DFT results

Task: estimate the r2SCAN+rVV10 on rev-vdW-DF2 geometries result for an ordered monolayer of the carboxylic acid C13H10O2 (R-COOH → RCOO* + ½ H2, R = biphenyl-4-yl) on adsorbate-free Ni(111) surface (3.21 molecules/nm², 1 per cell) (remark: not checked against measurements).
Answer: reaction energy per molecule relative to the uncoated surface and gas-phase molecules (negative = favorable) -1.71 eV and work function Φ of the uncoated substrate 5.01 eV

Q: What does TASK on r2SCAN geometries give for GaSb (F-43m) with B on 3.12% of the Ga sites (5.5×10²⁰ cm⁻³) (periodic array of neutral dopants, at the undoped r2SCAN+rVV10 lattice, no spin-orbit coupling) (remark: not checked against measurements)?
A: The L-valley energy relative to the conduction band minimum in the undoped host is 0.225 eV, the change in L-valley energy upon doping, measured from the conduction band edge is 0.030 eV, the energy of the Δ valley (0.81 of the way from Γ to X) above the conduction band minimum in the undoped host is 0.684 eV and the dopant-induced change in the offset from the band edge of the conduction valley at 0.81 of the Γ–X line is 0.058 eV.

Task: estimate the r2SCAN+rVV10 result for the band of the Ga-O stretch of O bonded to Ga and Mo (mixed with the skeletal bend at Mo bonded to As, Cl and two O; skeletal bend at Ga bonded to three As and O; one mode per cell) at the reacting site after the step MoO2Cl2 → MoO2Cl* + Cl* on clean GaAs(110) slab (in-plane cell area of 1.4 nm²) (remark: the product may have lower forms).
Answer: mean length of the bonds involved in the stretch 2.164 Å, longitudinal interatomic force constant (Cartesian IFC) of the bond 0.0 eV/Å² and share of the assigned vibration in the band 49 %

Task: estimate the DFT (r2SCAN) result for a pair made of a missing O atom and a missing O atom in wurtzite beryllium monoxide (q = -2) (remark: such values missed their lab check, which had only other elements; functionals differ on Be's initial-state shifts).
Answer: Be 1s binding energy shift relative to defect-free bulk in the initial-state approximation (single atom 0.9 Å from the defect centre) -2.36 eV, Be 1s binding energy shift relative to defect-free bulk in the initial-state approximation (single atom 1.2 Å from the defect centre) -2.13 eV, mean initial-state Be 1s binding energy shift of 2 atoms at 2.0 Å from the defect centre, relative to the pristine crystal -0.75 eV, mean initial-state Be 1s binding energy shift of 2 atoms at 2.6 Å from the defect centre, relative to the pristine crystal -1.01 eV, Be 1s binding energy shift relative to defect-free bulk in the initial-state approximation (single atom 2.8 Å from the defect centre) -1.73 eV and Be 1s binding energy shift relative to defect-free bulk in the initial-state approximation (single atom 3.3 Å from the defect centre) -1.79 eV